Computed values

Rh(CH2CHCH2)(CO)2* → Rh(CO)2* + CH2CHCH2* on CO-precovered Rh(211) (7.5 CO/nm²), surface cell area 1.07 nm² by harmonic transition-state theory on rev-vdW-DF2 (remark: this method missed its lab check on clean surfaces' barriers; the layer rearranges into a higher form than its reference, and a lower one may exist; may be too fast, as any rise to the separated fragments isn't counted) -> log10 of the rate constant of the forward reaction in s⁻¹ at 200 °C 4.8, log10 of the rate constant of the forward reaction in s⁻¹ at 300 °C 6.3, log10 of the rate constant of the forward reaction in s⁻¹ at 400 °C 7.3, common logarithm of the reaction probability per surface collision from the gas phase at 300 °C, layer blocking not included 0.0
zinc-blende Si0.5Ge0.5, substitutional manganese on the silicon site (Mn(Si)), an ordered alloy, charge -1, spin 2, about Cs symmetry, nucleus: Ge with 3 Si at 2.37 to 2.39 Å and 1 Mn at 2.52 Å, 2.52 Å from the atom with the most spin by r2SCAN on HSE06 geometries (remark: may be spin-contaminated; the isotropic part lacks core polarization) -> ⁷³Ge isotropic HF parameter a 12.0 MHz, ⁷³Ge dipolar hyperfine constant T (A∥ = a_iso + 2T) 2.64 MHz
aqueous cleavage of the Si-N bond of SiCl(OH)2-NHSiH3 (a cluster model of nitride with leftover Cl) by two HF, associative route in 1 M pre-associated etchant with 3 extra explicit solvent waters by ωB97M-V/SMD//B3LYP-D4 (remark: this method missed its lab check) -> electronic energy of the post-reactive complex measured from the reactants at infinite separation -148.4 kJ/mol
HfO4Si [I41/amd, no. 141], substitutional titanium on the hafnium site next to a vacancy on the oxygen sublattice (Ti(Hf)–V(O)), charge +1, spin 1/2, about Cs symmetry, nucleus: Si with 4 O at 1.62 to 1.63 Å, 3.46 Å from the atom with the most spin by DD-PBE0 on HSE06 geometries (remark: the isotropic part lacks core polarization) -> isotropic hyperfine interaction with the ²⁹Si nucleus -5.45 MHz, anisotropic part b of the silicon-29 hyperfine interaction (where A∥ = a + 2b) -0.68 MHz
amorphous In-Zn-O with In:Zn = 2:1, O atom (bonded to 2 In and 2 Zn at 1.99 to 2.17 Å), quenched structure 6, no defects by HSE06 on r2SCAN geometries (remark: such values missed their lab check; a learned potential made the glass) -> C_Q (e²qQ/h) of ¹⁷O -2.16 MHz
c-AsB, substitutional beryllium on the boron site next to substitutional silicon on the arsenic site (Be(B)–Si(As)), charge 0, atom: As with 3 B at 2.05 to 2.09 Å and 1 Be at 2.11 Å, 2.1 Å from the defect by PBEsol ΔSCF on r2SCAN geometries (remark: such values missed their lab check; one k-point can split like atoms by about 0.3 eV) -> As 3d core-level shift relative to the perfect crystal -0.62 eV
SiO2 film on (11-20)-oriented 4H-SiC, O atom (bonded to 3 Si at 1.67 to 1.79 Å; bonded to the added Si; 1.3 Å into the amorphous SiO2 from the interface) at Si on C's site (charge +2; 0.3 Å into the 4H-SiC from the interface) in a stack by r2SCAN ΔSCF on HSE06 geometries (remark: atoms' shifts narrowly missed their lab check; one small model of the interface; includes a wider rearrangement of the stack; atoms move off their sites) -> O 1s BE shift vs. the same atom without the defect 2.34 eV
IrH(CO)4 + SiF2 → Ir(SiHF2)(CO)4 (insertion, gas phase) by PW6B95-D3(BJ) on a saddle from the learned potential OrbMol-v2 (remark: not checked against measurements; DFT didn't confirm this saddle) -> relative electronic energy ΔE of the singlet TS (separated reactants as zero) 151.5 kJ/mol
reaction Sc(acac)3* → Sc(acac)2* + acac* on Al/Sc-terminated Al3Sc(111) precovered with 15.3 Al per nm², 2.03 nm² cell, acac: acetylacetonate by harmonic transition-state theory on rev-vdW-DF2 (remark: this method missed its lab check on clean surfaces' barriers; the barrier may be far too high, as the path may not begin at the reactant's lowest pose; the surface itself rearranges; DFT didn't follow the whole path; may be too fast, as any rise to the separated fragments isn't counted) -> log10 of the reactive sticking coefficient at 300 °C 0.0
GeSe glass, reaction Ge-Ge + HF → Ge-F + H-Ge of one molecule with one Ge-Ge bond, for a typical Ge–Ge bond of 2.5 Å, with 2 Se and 2 Ge neighbors on the attacked atom and 2 Se and 2 Ge on the leaving atom, whose other bonds make angles of 92°, 99° and 144° with this bond by r2SCAN+rVV10 (remark: this method missed its lab check on reaction energies; a learned potential made the glass) -> reaction Gibbs energy at 25 °C and 1 bar partial pressure of each gas 0.79 eV, reaction Gibbs energy at 400 °C and 1 bar partial pressure of each gas 1.34 eV, reaction Gibbs energy at 900 °C and 1 bar partial pressure of each gas 2.04 eV
AlNb3 [Pm-3n, no. 223], Cl at a vacancy of Nb near Nb on Al's site by r2SCAN + defect scattering theory (remark: not checked against measurements; the lattice has imaginary phonons in one or more functionals; may not be converged with the cell's size; may depend on the cell's size) -> residual resistivity per atomic percent in the dilute limit 55.8 μΩ cm per at.%
the gas-phase reaction Hf(N(CH3)2)3Cp + HOSiH2OSiH2OH → Hf(OSiH2OSiH2OH)(N(CH3)2)2Cp + HN(CH3)2, second reactant: a molecular model of a pair of neighbouring silanols; surface modeled: silica by ωB97X-D3(BJ) -> H-O distance (shorter reacting bond in the second reactant) 0.96 Å, H-O Mayer bond order (shorter reacting bond in the second reactant) 0.94, H-O distance (longer reacting bond in the second reactant) 0.97 Å